Computed values

Tl2SrO4 [Pnma] by r²SCAN -> distance to the convex hull 0.0 meV per atom, atomization energy per atom 3.96 eV/atom, density 9.15 g/cm^3, formation energy E_f calculated with spin–orbit coupling (SOC) -1.460 eV/atom